{"formula": "rhombohedral InAl₃BAs₅(11-20) surface", "sg": "R3m", "case": "3.9 Å thin film", "xc": "r2SCAN+D3(BJ)-ATM", "electron affinity [eV]": 3.74}
{"formula": "Ir4Co6NiPtAl4", "sg": "Fmmm", "xc": "GGA-PBEsol", "atomic volume [Å³ per atom]": 12.4}
{"formula": "triclinic AgGaBr₂I₂", "sg": "P1", "case": "Ag_I× defect (site 2 of 2), 30-atom host supercell, chemical potentials taken from the elemental phases", "xc": "AM05", "remark": "doubtful: it includes the strain energy of another functional's geometry", "formation energy [eV]": 1.98}
{"formula": "orthorhombic MoP₂ (molybdenum diphosphide)", "sg": "Cmc2₁", "case": "In_Mo defect, x_In = 12.5%", "xc": "HISS", "DOS within ~0.4 eV of EF [states/eV per atom]": 0.141}
{"formula": "TiMnGaC", "sg": "P63mc", "xc": "GGA-PBEsol", "calculated bandgap [eV]": 0.00}
{"formula": "orthorhombic CsNa₂H₂F", "sg": "Immm", "case": "V_H× defect, 30-atom host supercell, chemical potentials taken from the elemental phases", "xc": "r²SCAN", "formation energy [eV]": 1.17}
{"formula": "tetragonal Nb₁₄MoRh", "sg": "P4/mmm", "case": "V_Nb× defect (site 1 of 5), supercell of 32 atoms", "xc": "HSE", "DOS within ~0.4 eV of EF [states/eV per atom]": 0.918}
{"formula": "NaMn3O6", "sg": "C2/m", "case": "(010) surface, 12.6 Å film", "xc": "HSE", "valence band maximum below the vacuum level [eV]": 4.96}
{"formula": "hexagonal MoNiAs(10-10) surface", "sg": "P-62m", "case": "15.5 Å thin film", "xc": "PET-OMat-S (machine-learned potential)", "surface energy γ [J m⁻²]": 1.55}
{"formula": "In2AlGaSe6", "sg": "P1", "xc": "MGGAC", "average electron effective mass [m₀]": 0.25}
{"formula": "monoclinic NbW₂Mo₈(100) surface", "sg": "C2/m", "case": "11.2 Å thin film", "xc": "SevenNet-0 (machine-learned potential)", "surface energy γ [J m⁻²]": 3.74}
{"formula": "BaPdZnAl", "sg": "R3m", "case": "(11-20) surface, 8.7 Å film", "xc": "DFT-LDA", "vacuum work function [eV]": 2.87}
{"formula": "tetragonal Sc₂MoCr", "sg": "P4mm", "case": "V_Cr× defect, supercell of 32 atoms", "xc": "BEEF-vdW", "DOS within ~0.4 eV of EF [states/eV per atom]": 1.125}
{"formula": "orthorhombic SrLaSi₃", "sg": "Cmcm", "case": "La_Sr× defect, 30-atom host supercell, chemical potentials taken from the elemental phases", "xc": "OFR2", "remark": "doubtful: it includes the strain energy of another functional's geometry", "formation energy [eV]": -0.50}
{"formula": "HfZr3Mo4Si4", "sg": "Pm", "xc": "HSE", "calculated bandgap [eV]": 0.00}
{"formula": "monoclinic Ga₆Al₂P₅As₃", "sg": "Pm", "case": "V_Ga× defect (site 3 of 6), supercell of 32 atoms", "xc": "HSE", "calculated widest band gap in the vicinity of the Fermi level [eV]": 1.153, "calculated HOMO-LUMO gap [eV]": 0.000}